DFT results

Crystal & Space group & System & Method & Density of states within about 0.4 eV of the Fermi level [states/eV per atom] \\
\hline
Hf2CS & R3m & N substituting for S, 11.1% N & r2SCAN meta-GGA & 0.142 \\
FeCoPd2P2 & P-4m2 & As substituting for P, 1 in 8 & r2SCAN meta-GGA & 0.573 \\
ZrTiTa2Si8 & Pmm2 & - & HSE06 hybrid DFT & 0.324 \\
Pd3Sn2S2 & I213 & - & BEEF-vdW & 0.356 \\